Be₂MgRb₂Se₄ in C2/m
functional: r2SCAN
per-atom electron population of the occupied Rb(4p) states: 6.0
band center ε_4p − E_VBM of occupied Rb states: -11.03 eV
per-atom electron population of the occupied Se(4p) states: 4.9
band center ε_4p − E_VBM of occupied Se states: -2.03 eV